Simulation summary

1. Co2 Pt1, film with its surfaces parallel to the (110) planes, parent-cubic {100} orientation, thickness of about 7 Å, with replacement of the outermost cobalt by nickel: r2SCAN theoretical band gap 0.0 eV
2. Ga1 Ni2 Y2 (Immm): r2SCAN theoretical band gap 0.0 eV
3. VHf2Se2S4 (C2/m): r2SCAN theoretical band gap 0.0 eV
4. Al1 In1 Pt4 Sb2 Ti4 (I$\bar{4}$): r2SCAN theoretical band gap 0.9 eV
5. Nb1 Pd1 Si1 (010) surface (Pnma), film thickness 3.7 Å: r2SCAN theoretical band gap 0.0 eV
6. Al2 Ga2 Se1 Te5 (P1): r2SCAN theoretical band gap 0.6 eV
7. LaYAsSb (R3m), (11-20) surface, 6.5 Å film: HSE06 theoretical band gap 0.2 eV
8. Ir2 Rh1 Sc4 (0001) surface (R$\bar{3}$m), film thickness 21.9 Å: r2SCAN+D3(BJ)-ATM+SOC theoretical band gap 0.0 eV
9. Ca3NiIn3Ge2 (P-62m), (10-10) surface, 6.3 Å film: HSE06 theoretical band gap 0.0 eV
10. Ga1 In1 La3 Pt3 Sn1 (Pm): r2SCAN+SOC theoretical band gap 0.0 eV
11. P1 S1 Y1 (P4/nmm): r2SCAN+D3(BJ)-ATM theoretical band gap 0.0 eV
12. Cu2 Nb1 Zn3 (P4/mmm): r2SCAN theoretical band gap 0.0 eV